Calculated properties

DFT-PBEsol gives ZrRuSi [Pnma] a formation energy per atom of -1.0 eV atom⁻¹.
DFT-PBEsol gives NbPbP$_2$O$_8$ [C2/m] a formation energy per atom of -2.2 eV atom⁻¹.
r2SCAN+D3(BJ) gives ordered PtSe$_{0.75}$S$_{1.25}$ [P3m1] a formation energy per atom of -0.5 eV atom⁻¹.
DFT (LDA) predicts that half-Heusler CdLiP has a formation energy per atom of -0.5 eV atom⁻¹.
DFT-HSE06 gives HfNi5 [Cmmm] a formation energy per atom of -0.2 eV atom⁻¹.
WC predicts that Ti$_2$AgZn intermetallic [I4/mmm] (remark: doubtful: it includes the strain energy of another functional's geometry) has a formation energy per atom of -0.1 eV atom⁻¹.
DFT-HSE06 predicts that SnSc$_4$C$_2$Sb [P$\bar{6}$m2] has a formation energy per atom of -0.9 eV atom⁻¹.
DFT-HSE06 gives HfNbPtS6 [P3m1] (remark: doubtful: it includes the strain energy of another functional's geometry) a formation energy per atom of -1.1 eV atom⁻¹.
DFT-r2SCAN predicts that WTiSiC3 [P3m1] has a formation energy per atom of 0.0 eV atom⁻¹.
MS-B86bl predicts that Hf3Ga [Pm-3n] has a formation energy per atom of -0.2 eV atom⁻¹.
rev-vdW-DF2 predicts that TiS3 [Cmcm] (remark: doubtful: it includes the strain energy of another functional's geometry) has a formation energy per atom of -1.2 eV atom⁻¹.
DFT-HSE06 predicts that ordered Ge$_{0.2}$Sn$_{0.8}$Se$_{0.2}$Te$_{0.8}$ [I4mm] has a formation energy per atom of -0.2 eV atom⁻¹.